DFT results

mBEEF gives CaO4Rb2Sn (P2/m, monoclinic) an electron effective mass of 0.36 m_0.

r2SCAN meta-GGA predicts that Al2B6Ga (R-3m, rhombohedral) has an atomic volume of 8.8 Å³ per atom.

B3LYP gives CuO6Y3 (P-1, triclinic) a computed energy band gap of 2.56 eV.

r2SCAN meta-GGA gives CCuLiY2 (P4/mmm, tetragonal) a cell parameter a of 4.980 Å, a length of lattice vector c of 3.857 Å, a density ρ of 4.519 g/cm^3, a mean nearest-neighbor separation of 2.397 Å and a mean interatomic distance between lithium and its 22 nearest neighbouring atoms of 3.596 Å.

HSE06 hybrid DFT predicts that Mg4SnTe5 (I4/mmm, tetragonal) has an atomic volume of 27.4 Å³ per atom.

HSE06 hybrid DFT predicts that GeNb3C3Sn (R3m) has a N(E) within ~0.2 eV of EF of 0.493 states/eV per atom.

r2SCAN meta-GGA gives Hf2NPd (R-3m, rhombohedral) (remark: doubtful: two programs disagree under PBEsol) an E_form of -1.17 eV atom⁻¹.

PET-OMAD-S (machine-learned potential) gives InMg2SnSr (I4mm, tetragonal) a C44 of 26.62 GPa, a Poisson's ratio (Voigt–Reuss–Hill average) of 0.260, a longitudinal wave velocity of the polycrystalline aggregate of 3.848 km s⁻¹, a S-wave velocity of the polycrystalline material of 2.192 km s⁻¹ and a θD from elastic constants of 241.0 K.

r2SCAN meta-GGA gives CGaNb2 (R3m, rhombohedral) a cell parameter a of 3.114 Å, a length of lattice vector c of 20.58 Å, a density ρ of 7.712 g/cm^3, a mean nearest-neighbor separation of 2.343 Å and a d_min(Ga–any atom) of 2.817 Å. When CGaNb2 (P63/mmc) is measured, the density is 7.73 g/cm³ (theoretical density from lattice parameters).

optB86b-vdW gives NbNi5 (F-43m) (at 6 GPa) a N(E) within ~0.2 eV of EF of 0.761 states/eV per atom.

DFT (PBEsol) gives wurtzite AlAs (P63mc, hexagonal) an isotropic shear modulus μ (Hill approximation) of 37.96 GPa, an E_VRH of 96.91 GPa, a C11 of 128.1 GPa, a C12 of 50.68 GPa, a C13 of 36.45 GPa and a C33 of 146.8 GPa. Experiment gives AlAs (F-43m) a shear modulus of 44 GPa and a Young's modulus of 116 GPa.

HSE06 hybrid DFT predicts that BeCaTe3Zn (P3m1, trigonal) has a computed energy band gap of 2.28 eV.

DFT (PBEsol) predicts that Lu2Mg2Zr (I4/mmm, tetragonal) has a computed energy band gap of 0.00 eV.

MACE-MPA-0 (machine-learned potential) gives Bi2CaO6 (P-31m, trigonal) (biaxial ε∥ = +0.5%, (0001) plane) a lowest q = 0 optical phonon frequency ν_opt (minus sign if imaginary) of 68.65 cm^-1.

PBE0 predicts that GaAl2BN4 (I-4) (at 3 GPa) has a computed energy band gap of 5.08 eV.

DFT (PBEsol) gives RbZnAs (P63/mmc) (on the lattice of KZnAs) (remark: without LO-TO splitting) an ω_max(Γ) of 247 cm^-1.